Simulation summary

compound; symmetry; theory; result
YPd3Si2; No. 74; r²SCAN; theoretical electronic band gap 0.00 eV
Mn7O12; No. 12; r²SCAN; formation energy -2.02 eV per atom
calcium nitride hydride; No. 227; r²SCAN; magnetization M 0.00 μ_B/atom
TlTcO3; No. 227; GGA-PBEsol; "crystallographic density D_x 8.48 g/cc; electronic density of states at the Fermi level N(E_F) 0.64 per eV per atom"
ZnFeGe2O6; No. 15; r²SCAN+U; atomic volume 11.3 Å³ per atom
Ga6P7H3; R3; HSE; theoretical minimum direct band gap 2.78 eV
BaBi4Te4Se3; No. 164; HSE; theoretical minimum direct band gap 0.71 eV
Ca6Ti6GeF40; No. 1; r²SCAN+U; atomic volume 16.2 Å³ per atom
Cs2ThU3O12; Fmmm; r²SCAN; formation energy -3.16 eV per atom
Li3Ni2Cr3S8; No. 164; r²SCAN+rVV10; "crystallographic density D_x 3.81 g/cc; signed distance to the hull of all other phases (positive above) 40 meV atom⁻¹; E_coh per atom 4.22 eV per atom"
LiLuSe2; R-3m; r²SCAN; magnetization M 0.00 μ_B/atom
Fe3ScO6; No. 33; r²SCAN; formation energy -2.18 eV per atom
HfZn3; No. 221; r²SCAN; formation energy -0.22 eV per atom
Hf2O2SeS; P21; GGA-PBE; atomic volume 16.1 Å³ per atom
Mn2FeO3; No. 15; r²SCAN+U; formation energy -1.79 eV per atom
Rb2Cu2TiS4; No. 132; r²SCAN+rVV10; "crystallographic density D_x 3.88 g/cc; signed distance to the hull of all other phases (positive above) -84 meV atom⁻¹; E_coh per atom 4.26 eV per atom"
CsLiIn2Br6; No. 216; r²SCAN; formation energy -1.31 eV per atom
lithium borohydride; No. 137; GGA-PBE; atomic volume 8.7 Å³ per atom
LiBiMo2O8; No. 82; r²SCAN+rVV10; magnetization M 0.00 μ_B/atom
CsFeSe2; No. 15; HSE; atomic volume 34.5 Å³ per atom
ZrRe4B4; No. 86; r²SCAN; atomic volume 12.6 Å³ per atom
Cs2NbHO3; No. 107; HSE; theoretical minimum direct band gap 3.19 eV
HgAu2Se2; Cmce; r²SCAN+rVV10; relative mass taken up as O2 in the first step 3.5 %
LiCoPdF6; No. 102; r²SCAN; "crystallographic density D_x 4.56 g/cc; E_coh per atom 3.90 eV per atom"